First-principles data

PBE run on PtHg in P4/mmm finished: net magnetization = 0.00 μB/atom
r2SCAN run on Cu2 K1 P2 Y1 in P-3m1 finished: net magnetization = 0.00 μB/atom